Calculated properties

We ran r²SCAN (VASP) on C_P at the ISF on the (111) plane in AlP in F-43m (charge -1, relative to its site in the bulk on the polar fault's lower-energy side) (remark: not checked against measurements; uncertain by about 0.005 eV from the potential step across the fault) and found that its relative energy of the site in a hexagonally stacked layer 0.4 Å from the fault centre towards the anion-terminated face is 0.038 eV, its E_seg (hexagonal stacking, 2.8 Å from the fault midplane toward the cation face) is 0.052 eV, its relative energy of the site in a cubic-stacked layer 3.6 Å from the fault centre towards the anion-terminated face is 0.016 eV, its relative energy of the site with local cubic stacking 5.9 Å from the fault midplane on the cation-face side is 0.063 eV and its relative energy of the site in a cubic-stacked layer 9.9 Å from the fault centre towards the anion-terminated face is 0.001 eV.
We ran r²SCAN on Al substituting for Ti at the coincidence interface of C54 TiSi2(001) with Si-terminated 3C-SiC(111) (substituting for Ti 3.4 Å from the interface plane, one solute atom per 0.59 nm², matched at 3:7 surface cells, rotated by 10.7°, SiC strained by 1.6% and 1%, with a the shortest axis and c the longest) (remark: not checked against measurements; an idealized interface, with no sites tried inside the SiC) and found that its E_seg relative to a substitutional site in bulk TiSi2 (negative if bound) is -0.81 eV.
When an In atom (bonded to 5 O at 2.08 to 2.28 Å) (the lower in coupling of 2 such) in In-Zn-O in the amorphous phase (In:Zn at. ratio 5:1) (defect-free, quenched sample 1) is calculated with r²SCAN (remark: such values missed their lab check, which had only other elements; a learned potential made the glass), the ¹¹⁵In nuclear quadrupole coupling constant (C_Q) is -266 MHz and the quadrupolar asymmetry parameter ηQ is 0.84.
When polar orthorhombic HfO2 (space group 29) with a cation-site Ti fraction of 3.12% (stress-free, one quasi-random Hf31TiO64 cell) is calculated with GGA-PBEsol (remark: not checked against measurements), the unit-cell edge length a is 5.223 Å, the unit-cell parameter b is 5.008 Å and the cell parameter c is 5.035 Å.
We ran transition-state theory on rev-vdW-DF2//r²SCAN+rVV10 on the reaction Ru(tmm)(CO)3 → Ru(tmm)(CO)2* + CO* (Ru(tmm)(CO)3 = tricarbonyl(trimethylenemethane)ruthenium) at a full inhibitor layer of HCOOH (bound by HCOOH → CHO2* + ½ H2; 5.6 per nm²), less one molecule per cell, on clean TiN(100) (1.78 nm² cell, gas at 10 Pa) (remark: not checked against measurements; from a constrained structure, not a true saddle; its electronic state is in doubt; the top may be a constrained point on the way into the layer; with estimated vibrations) and found that its Arrhenius activation energy Ea with the adsorbed state as initial state, T = 250 °C is 1.56 eV, its log10 k_fwd (k_fwd in s⁻¹, adsorbed reactant) at 250 °C is -1.9, its log10 of the backward rate constant (s⁻¹) at 250 °C is 7.4 and its base-10 logarithm of the per-site forward rate in s⁻¹ at 250 °C, assuming no reverse reaction is -8.9.
When W solute at the fcc Rh Σ5 (001) twist grain boundary (one solute atom per 0.72 nm²) is calculated with r²SCAN (remark: this method missed its lab check), the segregation energy at the most stable site, relative to a substitutional site in bulk Rh (negative = favorable segregation) is -0.17 eV.
When a single Br atom on a pristine freestanding h-BN monolayer (at the transition state for passing through) is calculated with r²SCAN+rVV10 (remark: bonds of the sheet break open), the distance from the midplane of the sheet is 0.42 Å, the Bader charge on Br is -0.44 e, the magnetic moment in the PAW sphere of Br is 0.20 μB, the shortest distance between the guest Br and the B atoms of the sheet is 1.89 Å, the displacement of the most displaced sheet atom is 3.00 Å and the distortion energy of the sheet is 12.73 eV.
We ran RPBE//rev-vdW-DF2 on the surface reaction HCHO_ads → CH2_ads + O_ads on Ir(111) with 13.6 × 10¹⁴ cm⁻² of preadsorbed F (1.03 nm² cell) (remark: the barrier may be too high, as the path starts above the reactants' lowest state; the clean surface's value is doubtful) and found that its change in apparent activation energy relative to the clean surface, both measured from the gas phase is 0.27 eV.
When the gas-phase dissociation TiF2(NMe2) → TiF(NMe2) + F is calculated with B2GP-PLYP-D3(BJ)//ωB97X-D3(BJ) (remark: not checked against measurements), the D_0 is 6.56 eV.
We ran transition-state theory with Eckart tunneling on ωB97M-V//ωB97X-D3(BJ) on the vapor-phase ligand metathesis of SiHCl3 with SiH2Cl2 giving SiCl4 and SiH3Cl (remark: not checked against measurements) and found that its log10 rate constant (cm3 molecule-1 s-1, 100 °C, high-P limit) is -41.2, its log10 rate constant (cm3 molecule-1 s-1, 200 °C, high-P limit) is -35.6, its log10 rate constant (cm3 molecule-1 s-1, 300 °C, high-P limit) is -31.9 and its log10 rate constant (cm3 molecule-1 s-1, 400 °C, high-P limit) is -29.3.
We ran rev-vdW-DF2 on subsurface interstitial N in stepped Mo(321) (1.8 N atoms/nm², most stable site up to 2.15 Å deep) and found that its vertical offset of N above the highest atoms of the clean substrate is -2.58 Å, its closest nitrogen–molybdenum contact distance is 1.96 Å and its Bader charge on N is -1.42 e.
We ran CCSD(T)//ωB97X-D3(BJ) on the gas-phase dissociative electron attachment e⁻ + Al(vinyl)3 → Al(vinyl)2 + C2H3⁻ (remark: not checked against measurements) and found that its thermodynamic threshold (T = 0 K) is 3.30 eV.
When an O atom (bonded to 2 Hf at 2.09 to 2.10 Å and 1 Zr at 2.21 Å; 0.3 Å from the defect's centre; 5.5 Å into the orthorhombic Hf0.5Zr0.5O2 from the interface) at an O vacancy (charge +2; 5.7 Å into the orthorhombic Hf0.5Zr0.5O2 from the interface) in a stack of o-phase Hf0.5Zr0.5O2(100) on an amorphous SiO2 layer is calculated with r²SCAN ΔSCF on HSE06 geometries (remark: atoms' shifts narrowly missed their lab check; one small model of the interface; the alloy is an ordered stand-in; atoms move off their sites; the defect has rebonded away from its first site), the O 1s chemical shift relative to the same atom in the absence of the defect is 1.09 eV.
We ran r²SCAN on C in Fd-3m (under a constant hydrostatic pressure of 8 GPa, in tension along [111], other stresses relaxed, stress and strain counted from the hydrostatic state) and found that its true stress at 1% tensile strain is 12.5 GPa, its true stress at 2.5% tensile strain is 29.8 GPa, its true stress at 5% tensile strain is 54.5 GPa, its true stress at 7.5% tensile strain is 73.8 GPa, its true stress at 10% tensile strain is 87.4 GPa and its true stress at 12.5% tensile strain is 94.1 GPa.
When the aqueous cleavage of the Zn-O bond of Zn(OH)(H2O)2-OGa(OH)2(H2O) (a cluster model of an oxide of In, Ga, Zn or Sn, such as IGZO or ITO) by HF with H3O⁺ (3 further explicit waters, etchant at 1 mol/L, its parts already together, a path on which the metal first binds the new group) is calculated with ωB97M-V/SMD//B3LYP-D4 (remark: this method missed its lab check; the metal has fewer neighbors than in many solids, so may react far more easily than its film; the metal may hold too few waters; ωB97M-V's barriers on metals are below measured ones; forms with a further bridge, which can be much lower, were left out), the maximum Gibbs energy rise from the reactants or any minimum to a later transition state at 25 °C is 26.5 kJ/mol and the base-10 logarithm of the per-bond Eyring rate in s⁻¹ at 25 °C and a pre-associated etchant concentration of 1 mol L⁻¹ is 8.2.
When the gas-phase reaction RhCp(CO)(NCMe) → RhCp(CO) + MeCN (NCMe: acetonitrile) is calculated with a collision-limit estimate on CCSD(T)//PBE0-D3(BJ) (remark: not checked against measurements; a ground state's spin is unsure), the upper-bound log10 k(p→∞) at 200 °C, with k in s⁻¹ is 2.5, the upper-bound log10 k(p→∞) at 300 °C, with k in s⁻¹ is 5.2 and the upper-bound log10 k(p→∞) at 400 °C, with k in s⁻¹ is 7.0.